V<sub>9</sub>W (P2<sub>1</sub>/m) / PBEsol (remark: without LO-TO splitting) / highest zone-center phonon 281 cm⁻¹
thortveitite-type yttrium disilicate, Mo-on-Y substitution (Mo<sub>Y</sub>), 1-in-6 replacement / HSE06 / lattice constant a 6.811 Å / lattice constant b 8.901 Å / lattice constant c 4.716 Å / mean distance from the doped site to its 6 nearest neighbours 2.138 Å / change in volume per atom -2.188 %
6H-perovskite NaBa<sub>3</sub>Ru<sub>2</sub>O<sub>9</sub>, Sb-on-Ru substitution (Sb<sub>Ru</sub>), 1-in-4 replacement / vdW-DF2 (remark: not the ground state; doubtful: it includes the strain energy of another functional's geometry) / substitution energy -1.04 eV
In<sub>3</sub>Ga<sub>4</sub>P<sub>4</sub>As<sub>3</sub> (R3m), Sb-on-P substitution (Sb<sub>P</sub>) (next to 4 In), 1-in-12 replacement / PBEsol (remark: doubtful: it relaxed to a cell whose proportions differ from the given one's by over 8%) / substitution energy 0.81 eV
SrMnTeO<sub>6</sub> (P312), neutral Mn self-interstitial (Mn<sub>i</sub>), simulation box of 27 atoms / LDA (remark: doubtful: the moment doesn't fit the electron count, so bands are partly filled on this k-mesh) / net spin moment of the cell 14.89 μB / largest spin moment on one atom 3.815 μB
HfPtGe (P-62m) / PET-OMat-S (machine-learned potential) / formation energy -0.84 eV per atom
BiSbIn6S12 (Pm) / revTPSS / theoretical band gap 1.65 eV
Hf<sub>2</sub>GaC (P6<sub>3</sub>/mmc) / PBEsol (remark: without LO-TO splitting) / highest zone-center phonon 611 cm⁻¹
Ba4SrB3N6 (Im-3m), Cs substituting for Ba, 1 in 8 / HSEsol / density of states within about 0.4 eV of the Fermi level 0.343 states/eV per atom
Mg<sub>3</sub>Pb<sub>4</sub>S<sub>3</sub>Se<sub>4</sub> (R3m), neutral Pb on the Mg site (Pb<sub>Mg</sub>) (site 3 of 3), simulation box of 42 atoms / optPBE-vdW / theoretical widest gap near the Fermi level 0.539 eV / theoretical gap between filled and empty levels 0.539 eV
HfPt<sub>7</sub>(100) (I4/mmm), 7.9 Å thick / PET-OMat-S (machine-learned potential) / surface energy 1.99 J/m²
Sr2AlNbO6 (Fm-3m), Hg substituting for Al, 1 in 4 / DD-RSH-CAM / theoretical gap between filled and empty levels 0.000 eV
Sc<sub>2</sub>BiSe(10-10) (R-3m), 3.4 Å thick / PET-MAD-S 1.6 (machine-learned potential) / surface energy 0.98 J/m²
Ba6Ni5O15 (R32), Fe substituting for Ni (site 3 of 3), 1 in 5 / r²SCAN / lattice constant a 9.944 Å / lattice constant c 12.72 Å / mean distance from the doped site to its 6 nearest neighbours 1.867 Å / change in volume per atom 0.237 %
wurtzite gallium arsenide, Ta-on-Ga substitution (Ta<sub>Ga</sub>), 1-in-24 replacement / PBEsol / substitution energy 2.55 eV
Li<sub>2</sub>CaBr<sub>4</sub> (C2/m), Cl-on-Br substitution (Cl<sub>Br</sub>) (3-fold site), 1-in-20 replacement / HSE06 / theoretical widest gap near the Fermi level 5.953 eV / theoretical gap between filled and empty levels 5.953 eV